With PBEsol ΔSCF on HSE06 geometries, we obtain for a Si atom (bonded to 1 F at 1.58 Å, 2 O at 1.64 to 1.65 Å and 1 N at 1.75 Å; bonded to the added F; 2.4 Å into the amorphous Si4O5N2 from the interface) at an O vacancy with added F (charge 0; spin moment 1 μB; 2.1 Å into the amorphous Si4O5N2 from the interface) in a stack of Si(001)–Si$_{4}$O$_{5}$N$_{2}$ interface (remark: atoms' shifts narrowly missed their lab check; one small model of the interface; the frozen core made Si's shifts 12% too large in test molecules; includes this model's interface dipole) an initial-state (IS) core-level shift ΔE$_{IS}$ of Si 2p, with the mean binding energy inside the defect-free silicon taken as zero of 2.11 eV and a screening contribution to the Si 2p binding-energy shift with respect to the average inside the silicon without the defect of 1.84 eV.
With PBEsol ΔSCF on HSE06 geometries, we obtain for a Si atom (bonded to 4 C at 1.87 to 1.93 Å; 3.0 Å from the defect's centre; 3.8 Å into the 4H-SiC from the interface) at a Si vacancy (charge +1; spin moment 1 μB; 2.2 Å into the 4H-SiC from the interface) in a stack of SiO$_{2}$ film on (11$\bar{2}$0)-oriented 4H-SiC (remark: atoms' shifts narrowly missed their lab check; one small model of the interface; includes a wider rearrangement of the stack; atoms move off their sites; the frozen core made Si's shifts 12% too large in test molecules) a Si 2p ΔBE (initial-state part, ref. mean BE inside 4H-SiC without the defect) of 0.46 eV and a Si 2p binding energy shift due to final-state effects, relative to the average inside the 4H-SiC with the defect absent of -0.03 eV.
With PBEsol ΔSCF on HSE06 geometries, we obtain for a Si atom (bonded to 1 H at 1.49 Å, 2 O at 1.63 Å and 1 Si at 2.44 Å; bonded to the added H; 0.5 Å into the amorphous SiO2 from the Si/SiO2 interface at the channel's upper face) at interstitial H (charge 0; spin moment 1 μB; 1.4 Å into the amorphous SiO2 from the Si/SiO2 interface at the channel's upper face) in a stack of HfO$_{2}$ on SiO$_{2}$/Si(001) (remark: atoms' shifts narrowly missed their lab check; one small model of the interface; the frozen core made Si's shifts 12% too large in test molecules; includes this model's interface dipole) an initial-state (IS) core-level shift ΔE$_{IS}$ of Si 2p, with the mean binding energy inside the defect-free silicon taken as zero of 1.04 eV and a screening contribution to the Si 2p binding-energy shift with respect to the average inside the silicon without the defect of 0.84 eV.